First-principles data

Task: estimate the ωB97M-V/SMD//B3LYP-D4 with no outer waters result for aqueous [VO(C2O4)(H2O)3] (distorted octahedral, doublet, ligand bound by 2 carboxyl O; ligand, in any protonation state: oxalate).
Answer: intrinsic atomic orbital partial charge on vanadium 1.42 e, net IAO partial charge on the bound oxalate -1.37 e, average intrinsic atomic orbital (IAO) charge per coordinated water molecule 0.16 e, IAO-derived charge on the oxo (=O) ligand -0.53 e, intrinsic atomic orbital (IAO) charge of the most positive hydrogen 0.446 e and net spin population (α − β) on V 1.13